According to revTPSS, AgYSeS (Cm, #8) (remark: doubtful: it includes the strain energy of another functional's geometry) has an E_mix (ref. YAgS2 and YAgSe2, both C2/m) of 7.173 meV atom⁻¹.